CaAg2GaS4 (I-42m), (100) surface, 10.2 Å film; MACE-MPA-0 (machine-learned potential); surface energy: 0.3 J/m²